Computed values

an As dangling bond (backed by two Ga and one Al) with added Cl near the interface of Al2O3 on As-terminated GaAs(001), 1.0 Å into the GaAs from interface 2, the lower As-terminated (001) face of GaAs against Al2O3 by HISS (remark: one site in one model; the site was built around H, so may be tight; a lower structure may be missing; the passivant also bonds to other atoms; not checked against measurements) -> energy of reaction for passivation, with the atomic chemical potential fixed by Cl$_2$ molecules and E$_F$ at the centre of the GaAs band gap (negative if energy is released) -0.48 eV, passivation energy using HCl, liberating 1/2 H$_2$, negative when exothermic, with E$_F$ at gap centre of GaAs 0.54 eV